Computed values

Within SOGGA11, HfCr5Ga2 [P-4m2] is found to have a density of states within about 0.2 eV of the Fermi level of 0.933 states/eV per atom.
face-centered cubic Pd was studied in rMS-RPBEl, where its density of states within about 0.2 eV of the Fermi level equals 2.129 states/eV per atom, its mean Fermi velocity equals 3.019 10⁵ m/s, its Drude plasma energy (mean over directions) equals 7.438 eV and its resistivity times mean free path, ρλ (mean over directions) equals 4.302 10⁻¹⁶ Ω m². As measured, it has a plasma energy of 6.5 eV (crystalline, Drude range up to 0.16 eV, damping 0.16 eV, optical).
orthorhombic Nb3Ru [Immm, orthorhombic] was studied in optB88-vdW, where its density of states within about 0.2 eV of the Fermi level equals 0.650 states/eV per atom and its mean Fermi velocity equals 5.330 10⁵ m/s.
Within TM, tetragonal LaOs2Al2B [P4/mmm, tetragonal] is found to have a density of states within about 0.2 eV of the Fermi level of 0.348 states/eV per atom.
Within AM05, rhombohedral In4BAs4Sb [R3m, rhombohedral] is found to have a density of states within about 0.2 eV of the Fermi level of 0.035 states/eV per atom.
Within HSE06, hexagonal Sn2PbSi [P-6m2, hexagonal] is found to have a density of states within about 0.2 eV of the Fermi level of 0.146 states/eV per atom.
Nb3RuMo4 [P4/mmm] was studied in rMS-RPBEl, where its density of states within about 0.2 eV of the Fermi level equals 0.934 states/eV per atom.
Within HSE06, rhombohedral Ta4Cr [R-3m, rhombohedral] is found to have a density of states within about 0.2 eV of the Fermi level of 0.804 states/eV per atom.
orthorhombic CuSn2 [Pnnm, orthorhombic] was studied in PBEsol, where its density of states within about 0.2 eV of the Fermi level equals 0.379 states/eV per atom.
Within PBEsol, alpha-Sn [Fd-3m] (+3% biaxial strain in the (001) plane) is found to have a density of states within about 0.2 eV of the Fermi level of 0.100 states/eV per atom, an energy relative to the unstrained cell of 10.59 meV/atom and a mean in-plane stress, positive in tension of 1.601 GPa.
Within optPBE-vdW, SrCaCd2 [Fm-3m] is found to have a density of states within about 0.2 eV of the Fermi level of 0.718 states/eV per atom and a mean Fermi velocity of 5.840 10⁵ m/s.
Within SCAN+rVV10, trigonal Hf3MoC2Si2 [P3m1, trigonal] is found to have a density of states within about 0.2 eV of the Fermi level of 0.313 states/eV per atom.
Within HSE06, CaZnAsN [P4/nmm] (on the lattice of CaNiAsN) is found to have a density of states within about 0.2 eV of the Fermi level of 0.123 states/eV per atom.
cubic TiNi4Cu [F-43m, cubic] (in the ScNi4Cu lattice) was studied in PBEsol (remark: doubtful), where its density of states within about 0.2 eV of the Fermi level equals 0.673 states/eV per atom.
hexagonal Ti4GaGe [P-6m2, hexagonal] was studied in PBEsol, where its density of states within about 0.2 eV of the Fermi level equals 0.958 states/eV per atom, its shear modulus (Hill average) equals 75.28 GPa, its Young's modulus (Hill average) equals 191.1 GPa, its elastic constant C11 equals 247.9 GPa, its elastic constant C12 equals 111.4 GPa and its elastic constant C13 equals 70.92 GPa.
Within r2SCAN, tetragonal BaMnAs [P4/nmm, tetragonal] (remark: doubtful: it relaxed to a cell whose proportions differ from the given one's by over 8%) is found to have a density of states within about 0.2 eV of the Fermi level of 0.283 states/eV per atom, a spin polarisation near the Fermi level of -60.31 %, a shear modulus (Hill average) of 15.49 GPa, a Young's modulus (Hill average) of 38.70 GPa, an elastic constant C11 of 81.11 GPa and an elastic constant C12 of 15.03 GPa.
cubic Mo2RuCu [Fm-3m, cubic] was studied in HSE06, where its density of states within about 0.2 eV of the Fermi level equals 0.837 states/eV per atom and its mean Fermi velocity equals 4.148 10⁵ m/s.
costibite CoSbS [Pmn2_1, orthorhombic] was studied in AM05, where its density of states within about 0.2 eV of the Fermi level equals 0.180 states/eV per atom.
tetragonal LaAgSb2 [P4/nmm, tetragonal] was studied in r2SCAN, where its density of states within about 0.2 eV of the Fermi level equals 0.202 states/eV per atom.
Within PBEsol, rhombohedral YMn2Cd [R3m, rhombohedral] (remark: doubtful) is found to have a density of states within about 0.2 eV of the Fermi level of 0.985 states/eV per atom, a mean Fermi velocity of 2.099 10⁵ m/s, a spin polarisation near the Fermi level of -19.08 %, a shear modulus (Hill average) of 24.64 GPa, a Young's modulus (Hill average) of 63.98 GPa and an elastic constant C11 of 88.05 GPa.
Within r2SCAN+SOC, trigonal Be2PbS3 [P-3m1, trigonal] is found to have a density of states within about 0.2 eV of the Fermi level of 0.108 states/eV per atom.
Within r2SCAN, rhombohedral Sb [R-3m, rhombohedral] (-3% equibiaxial strain in (10-10)) is found to have a density of states within about 0.2 eV of the Fermi level of 0.083 states/eV per atom, an energy relative to the unstrained cell of 9.664 meV/atom and a mean in-plane stress, positive in tension of -1.777 GPa.
orthorhombic SnSi7 [Amm2, orthorhombic] (in the GeSi7 lattice) was studied in GFN1-xTB (tight binding), where its density of states within about 0.2 eV of the Fermi level equals 0.039 states/eV per atom.
hexagonal TiAg2 [P6/mmm, hexagonal] was studied in r2SCAN+SOC, where its density of states within about 0.2 eV of the Fermi level equals 0.796 states/eV per atom.
GaSi5 [P-6m2] (on the lattice of GaAl5) was studied in r2SCAN+SOC, where its density of states within about 0.2 eV of the Fermi level equals 0.414 states/eV per atom.
NbWMo4 [Cmmm] was studied in r2SCAN, where its density of states within about 0.2 eV of the Fermi level equals 0.473 states/eV per atom.
Within PBEsol, cubic Pt2AgSn [Fm-3m, cubic] is found to have a density of states within about 0.2 eV of the Fermi level of 0.407 states/eV per atom, a mean Fermi velocity of 9.124 10⁵ m/s, a Drude plasma energy (mean over directions) of 7.750 eV and a resistivity times mean free path, ρλ (mean over directions) of 8.027 10⁻¹⁶ Ω m².
Within HSE06, hexagonal LaZnSi [P-6m2, hexagonal] ((0001) biaxial strain, ε_∥ = +3%, ε_⊥ = 0) is found to have a density of states within about 0.2 eV of the Fermi level of 0.501 states/eV per atom, a mean Fermi velocity of 4.700 10⁵ m/s, an energy relative to the unstrained cell of 25.95 meV/atom and a mean in-plane stress, positive in tension of 5.729 GPa.
tetragonal LaCa4Mg [P4/mmm, tetragonal] (in the SrCa4Mg lattice) was studied in WC, where its density of states within about 0.2 eV of the Fermi level equals 1.636 states/eV per atom.
Hf2CSn MAX phase [P63/mmc] (+4.5% shear strain between [1-100] and [0001]) was studied in r2SCAN+SOC, where its density of states within about 0.2 eV of the Fermi level equals 0.361 states/eV per atom.
Within LDA, LaZr2Ir2 [I4/mmm] (on the lattice of LaTa2Ir2) is found to have a density of states within about 0.2 eV of the Fermi level of 0.684 states/eV per atom.
Within AM05, tetragonal MgAgCu [P4/nmm, tetragonal] is found to have a density of states within about 0.2 eV of the Fermi level of 0.306 states/eV per atom.